DFT results

At the r²SCAN level, Nb₃AsP₂ (space group Fdd2, no. 43) shows a formation energy of -0.99 eV/atom.
According to LDA, a neutral vacant I site (Va_I) in NbCs₂Cl₄I₂ (space group I4/mmm, no. 139) (supercell of 36 atoms) has a near-Fermi-level density of states (DOS, window half-width ≈ 0.4 eV) of 0.851 states/eV per atom.
At the PBEsol level, a neutral B interstitial defect (Bᵢ) in Ag₇Al intermetallic (space group P1̄, no. 2) (24-atom host supercell, Ag-rich regime) shows an energy of formation of 2.07 eV.
According to PET-OMat-S (machine-learned potential), LaTl5S4 (space group C2/m) has a bulk modulus B0 of 13 GPa.